{"compound": "tetragonal F6KMgRb2", "space_group": "I4/m, No. 87", "method": "r²SCAN", "calculated energy band gap [eV]": 0.00}
{"compound": "orthorhombic NbO4V", "space_group": "Cmm2, No. 35", "method": "r2SCAN+U", "average Bader volume per Nb atom [Å3]": 9.0, "average Bader volume per V atom [Å3]": 7.9, "average Bader volume per O atom [Å3]": 12.5}
{"compound": "Ni3Sb", "space_group": "Pmmn", "method": "r²SCAN", "second-order elastic constant C11 [GPa]": 285, "second-order elastic constant C12 [GPa]": 144, "second-order elastic constant C13 [GPa]": 136, "second-order elastic constant C22 [GPa]": 262, "second-order elastic constant C23 [GPa]": 162, "second-order elastic constant C33 [GPa]": 264}
{"compound": "tetragonal Br5ClHfIn2", "space_group": "I4mm, No. 107", "method": "r2SCAN+rVV10 shifted to the HSE06 gap", "threshold energy for direct absorption of 1 per micrometer [eV]": 3.90, "calculated onset–gap separation (E_onset − E_gap) [eV]": 0.34, "threshold energy for direct absorption of 10 per micrometer [eV]": 4.21, "coefficient of direct absorption for 589 nm light [per μm]": 0.00, "theoretical maximum power conversion efficiency of a 0.5 μm thick solar cell from direct absorption [%]": 0.1}
{"compound": "tetragonal GaN5O14", "space_group": "I-4, No. 82", "method": "r2SCAN+rVV10", "average Bader volume per Ga atom [Å3]": 8.2, "average Bader volume per N atom [Å3]": 5.7, "average Bader volume per O atom [Å3]": 14.5}
{"compound": "hexagonal CaGeRh3Si", "space_group": "P-6m2, No. 187", "method": "r²SCAN", "ε2 at 0.5 eV excluding the intraband (Drude) term": 46, "ε2 at 0.75 eV excluding the intraband (Drude) term": 16, "ε2 at 1 eV excluding the intraband (Drude) term": 20, "ε2 at 1.25 eV excluding the intraband (Drude) term": 23, "ε2 at 1.5 eV excluding the intraband (Drude) term": 22, "ε2 at 2 eV excluding the intraband (Drude) term": 17}
{"compound": "monoclinic Al3EuLaO7", "space_group": "P2_1, No. 4", "method": "HSE", "calculated energy band gap [eV]": 2.10}
{"compound": "orthorhombic CoGeNi", "space_group": "Pnma, No. 62", "method": "r²SCAN", "remark": "metallic, and in good metals electrons carry most of the heat", "bulk/shear modulus ratio": 2.49, "vl [km s⁻¹]": 5.52, "transverse wave speed cT [km s⁻¹]": 2.82, "average speed of sound [km s⁻¹]": 3.16, "Debye temperature (ΘD) [K]": 417, "minimum lattice thermal conductivity κ_min [W/(m K)]": 1.2}
{"compound": "tetragonal Ba2CuNRu", "space_group": "P4/mmm, No. 123", "method": "HSE", "calculated energy band gap [eV]": 0.00}
{"compound": "cubic PdRuScY", "space_group": "F-43m, No. 216", "method": "r²SCAN", "cell volume per atom [Å^3/atom]": 18.6}
{"compound": "TiCuGaAl", "space_group": "Pmmm", "method": "r²SCAN", "Vzz(Al) [×10²¹ V/m²]": 2.39, "quadrupole asymmetry parameter for aluminum": 0.47, "magnitude of e²qQ/h at the Al site [MHz]": 8.46, "max. NQR freq. (Al) [MHz]": 2.44}
{"compound": "triclinic ISi2Te2", "space_group": "P-1, No. 2", "method": "r2SCAN+rVV10", "electron effective mass [m_0]": 0.84}
{"compound": "LiYP4O12", "space_group": "C2/c", "method": "r²SCAN", "Vzz(Li) [×10²¹ V/m²]": -0.167, "quadrupole asymmetry parameter for lithium": 0.31, "magnitude of e²qQ/h at the Li site [MHz]": 0.162, "max. NQR freq. (Li) [MHz]": 0.082, "Vzz(Y) [×10²¹ V/m²]": 3.43, "quadrupole asymmetry parameter for yttrium": 0.98}
{"compound": "CsNa5Au2", "space_group": "Immm", "method": "r²SCAN", "Na–Au nearest-neighbor distance [Å]": 2.98, "Cs–Au nearest-neighbor distance [Å]": 3.81}
{"compound": "monoclinic Hg4In3Li4", "space_group": "P2/m, No. 10", "method": "r²SCAN", "width of the hyperbolic region [eV]": 0.00, "mean interband ε″ (800–2500 nm)": 59}
{"compound": "monoclinic AsBiOSc3", "space_group": "P2_1/m, No. 11", "method": "r²SCAN", "density of states at the Fermi level [per eV per atom]": 0.42}